First-principles data

1. Mo5NbTiTa (space group I4mm): r2SCAN lattice constant a 4.501 Å, lattice constant c 12.73 Å, density 10.32 g/cm³, mean distance to the nearest neighbour 2.741 Å
2. V3WO8 (space group P2/m): PBEsol lattice constant a 4.632 Å, lattice constant b 2.830 Å, lattice constant c 9.241 Å, density 6.371 g/cm³, mean distance to the nearest neighbour 1.908 Å, β of the conventional cell 90.73 °
3. MoFeGa (space group Imm2), spins up-up-down: PBEsol lattice constant a 2.821 Å, lattice constant b 2.824 Å, lattice constant c 9.673 Å, density 9.546 g/cm³, mean distance to the nearest neighbour 2.483 Å
4. NbLi3O4 (space group C2/m): PBEsol lattice constant a 9.773 Å, lattice constant b 3.033 Å, lattice constant c 5.087 Å, density 4.008 g/cm³, mean distance to the nearest neighbour 1.985 Å, β of the conventional cell 102.3 °
5. Ga3Co2Mg2 (space group C2/m), -2% (001) biaxial strain: r2SCAN lattice constant a 9.172 Å, lattice constant b 3.652 Å, lattice constant c 6.734 Å, density 6.017 g/cm³, mean distance to the nearest neighbour 2.433 Å, shortest distance from Ga to its first shell of neighbours 2.313 Å
6. SnCu2Te3 (space group Cmc21), +1% (001) biaxial strain: r2SCAN lattice constant a 13.07 Å, lattice constant b 7.530 Å, lattice constant c 7.107 Å, density 5.967 g/cm³, mean distance to the nearest neighbour 2.622 Å, shortest distance from Te to its first shell of neighbours 2.587 Å; vs experimental value: unstrained SnCu2Te3 (phase not stated): density 6.23 g/cm³ (directly measured, not X-ray)
7. Mo3TiSe2Te6 (space group P3m1): r2SCAN+rVV10 lattice constant a 3.532 Å, lattice constant c 27.68 Å, density 6.990 g/cm³, mean distance to the nearest neighbour 2.671 Å, shortest distance from Ti to its first shell of neighbours 2.534 Å, longest distance from Ti to its first shell of neighbours 2.786 Å
8. YRu4Sn6 (space group I-42m): r2SCAN lattice constant a 6.872 Å, lattice constant c 9.812 Å, density 8.639 g/cm³, mean distance to the nearest neighbour 2.656 Å; vs experimental value: a = 6.84, c = 9.786 Å
9. C14H24N2NiO15P4 (space group C2/c), -1% (001) biaxial strain: r2SCAN+rVV10 lattice constant a 18.43 Å, lattice constant b 17.22 Å, lattice constant c 7.248 Å, density 1.958 g/cm³, mean distance to the nearest neighbour 1.171 Å, shortest distance from N to its first shell of neighbours 1.331 Å
10. Fe5BSi2 (space group I4/mcm): r2SCAN lattice constant a 8.705 Å, lattice constant c 4.428 Å, density 6.853 g/cm³, mean distance to the nearest neighbour 2.233 Å
11. Ag3Ti2 (space group I4/mmm), external pressure of 5 GPa: r2SCAN lattice constant a 3.356 Å, lattice constant c 14.67 Å, density 8.428 g/cm³, mean distance to the nearest neighbour 2.789 Å, shortest distance from Ag to its first shell of neighbours 2.789 Å, longest distance from Ag to its first shell of neighbours 2.938 Å
12. SnSrP2O8 (space group C2/m): HSE06 lattice constant a 8.159 Å, lattice constant b 5.250 Å, lattice constant c 7.565 Å, density 4.066 g/cm³, mean distance to the nearest neighbour 1.651 Å, β of the conventional cell 92.74 °; vs experimental value: SnSrP2O8 (C2/c): density 4.146 g/cm³ (single crystal, 298 K, X-ray density, single-crystal X-ray diffraction)
13. SnGeSSe (space group P21/m), +1% (001) biaxial strain: r2SCAN+rVV10 lattice constant a 4.489 Å, lattice constant b 3.937 Å, lattice constant c 11.15 Å, density 5.096 g/cm³, mean distance to the nearest neighbour 2.525 Å, shortest distance from Ge to its first shell of neighbours 2.427 Å
14. Y2Mn3FeSi4 (space group P-4m2): PBEsol lattice constant a 3.844 Å, lattice constant c 10.14 Å, density 5.662 g/cm³, mean distance to the nearest neighbour 2.453 Å
15. NbHfSr2O6 (space group P4/mmm): r2SCAN lattice constant a 4.068 Å, lattice constant c 8.166 Å, density 6.667 g/cm³, mean distance to the nearest neighbour 2.199 Å
16. Nb3MoAs6 (space group Cm), at 9 GPa: r2SCAN lattice constant a 13.28 Å, lattice constant b 3.250 Å, lattice constant c 9.713 Å, density 7.866 g/cm³, mean distance to the nearest neighbour 2.521 Å, shortest distance from Nb to its first shell of neighbours 2.523 Å
17. Cu6Pt5Ni3Co2 (space group P1), P1 ordered phase, 59% dissimilar pairs: r2SCAN lattice constant a 4.547 Å, lattice constant b 5.347 Å, lattice constant c 9.178 Å, density 13.52 g/cm³, mean distance to the nearest neighbour 2.536 Å
18. GaCd2AgO4 (space group Fmm2): r2SCAN lattice constant a 7.345 Å, lattice constant b 7.345 Å, lattice constant c 8.874 Å, density 6.471 g/cm³, mean distance to the nearest neighbour 2.007 Å
19. Al4V2Sc (space group I4/mmm), external pressure of 8 GPa: r2SCAN lattice constant a 6.460 Å, lattice constant c 5.029 Å, density 4.032 g/cm³, mean distance to the nearest neighbour 2.575 Å, mean distance from the Al site to its 9 nearest neighbours 2.650 Å
20. B8P6SbAs (space group Amm2), under uniaxial strain of -2.4% in the [001] direction: HSE06 lattice constant a 6.591 Å, lattice constant b 6.590 Å, lattice constant c 9.041 Å, density 3.966 g/cm³, mean distance to the nearest neighbour 1.963 Å, shortest distance from Sb to its first shell of neighbours 2.172 Å
21. In3GaAs2Sb2 (space group Pmm2), +0.5% uniaxial strain along [010]: r2SCAN lattice constant a 4.389 Å, lattice constant b 4.436 Å, lattice constant c 12.46 Å, density 5.526 g/cm³, mean distance to the nearest neighbour 2.657 Å, shortest distance from As to its first shell of neighbours 2.557 Å
22. PdMnO4 (space group P21/c): r2SCAN lattice constant a 5.439 Å, lattice constant b 4.365 Å, lattice constant c 5.419 Å, density 6.338 g/cm³, mean distance to the nearest neighbour 1.891 Å, β of the conventional cell 113.4 °
23. Pt5YAs (space group P4/mmm): r2SCAN lattice constant a 4.080 Å, lattice constant c 7.171 Å, density 15.85 g/cm³, mean distance to the nearest neighbour 2.636 Å
24. Al2LuYO6 (space group P-3m1): r2SCAN lattice constant a 3.414 Å, lattice constant c 11.44 Å, density 5.954 g/cm³, mean distance to the nearest neighbour 1.927 Å
25. SnPb4Se2Te3 (space group Imm2), +4.5% (010) biaxial strain: HSE06 lattice constant a 4.676 Å, lattice constant b 6.332 Å, lattice constant c 23.46 Å, density 7.115 g/cm³, mean distance to the nearest neighbour 3.065 Å, shortest distance from Sn to its first shell of neighbours 3.083 Å
26. LaPd4Ga (space group Cmmm): r2SCAN lattice constant a 5.606 Å, lattice constant b 8.752 Å, lattice constant c 4.447 Å, density 9.655 g/cm³, mean distance to the nearest neighbour 2.671 Å
27. Ga2AsBi (space group I-42d), external pressure of 4.5 GPa: r2SCAN lattice constant a 5.878 Å, lattice constant c 11.65 Å, density 6.988 g/cm³, mean distance to the nearest neighbour 2.483 Å, shortest distance from Ga to its first shell of neighbours 2.423 Å, longest distance from Ga to its first shell of neighbours 2.663 Å
28. SnCd2GeAs4 (space group Ama2): r2SCAN lattice constant a 8.559 Å, lattice constant b 8.534 Å, lattice constant c 11.94 Å, density 5.454 g/cm³, mean distance to the nearest neighbour 2.523 Å
29. Ga4Au2YCa (space group Amm2): r2SCAN lattice constant a 6.663 Å, lattice constant b 4.491 Å, lattice constant c 10.28 Å, density 8.659 g/cm³, mean distance to the nearest neighbour 2.738 Å
30. GeBi2Te4 (space group R-3m), +1% (10-10) biaxial strain: r2SCAN+rVV10 lattice constant a 4.324 Å, lattice constant c 42.47 Å, density 7.197 g/cm³, mean distance to the nearest neighbour 3.024 Å, shortest distance from Ge to its first shell of neighbours 2.996 Å, longest distance from Ge to its first shell of neighbours 3.008 Å; vs experimental value: unstrained GeBi2Te4 (trigonal, R-3m): a = 4.318, c = 41.259 Å (XRD), density 7.512 g/cm³ (calculated from X-ray cell)
31. W2Ta2S7Te (space group P3m1): r2SCAN+D3(BJ) lattice constant a 3.289 Å, lattice constant c 25.06 Å, density 7.653 g/cm³, mean distance to the nearest neighbour 2.464 Å
32. Co3NiCu2 (space group P4mm): r2SCAN lattice constant a 2.473 Å, lattice constant c 10.83 Å, density 9.089 g/cm³, mean distance to the nearest neighbour 2.467 Å